DFT results

Crystal  Functional  Remark  Result
one V atom on free-standing graphene with a divacancy whose 4 rim atoms are replaced by O  HSE06+rVV10 on r2SCAN+rVV10 geometries  not checked against measurements; leaving the opening costs more  out-of-plane migration barrier through the layer from the landing site 0.03 eV; out-of-plane migration barrier through the layer, starting at the deepest site 0.47 eV
one In atom on free-standing monolayer 1T-ZrS2 with one S vacancy in the upper face  rev-vdW-DF2 on r2SCAN+rVV10 geometries  not checked against measurements; the saddle is unconfirmed  through-layer migration barrier for an atom landing on the upper face, relative to its landing site 3.29 eV; activation energy for passing through the sheet from below, starting from the landing site 3.34 eV
single Ta atom on free-standing 1H-MoS₂ monolayer with a double O_S substitution at one S column  rev-vdW-DF2 on r2SCAN+rVV10 geometries  not checked against measurements  out-of-plane migration barrier through the layer from the landing site 1.93 eV
In adatom on a free-standing 1T-PtSe₂ monolayer containing a single top-layer Se vacancy  HSE06+rVV10 on r2SCAN+rVV10 geometries  not checked against measurements; may not be converged; the highest hop lies on one face, not in the crossing  through-layer migration barrier for an atom landing on the upper face, relative to its landing site 1.64 eV; activation energy for passing through the sheet from below, starting from the landing site 1.00 eV; out-of-plane migration barrier through the layer, starting at the deepest site 1.82 eV